Computed values

r2SCAN+rVV10 gives triclinic C₆H₂₀FeN₁₄O₈ [P1̄, No. 2] a bulk over shear modulus of 2.53, a longitudinal sound speed of 4.54 km/s, a transverse sound speed of 2.31 km/s, a mean sound speed of 2.59 km/s, a Debye temperature of 369 K and a minimum lattice thermal conductivity of 1.2 W/(m K).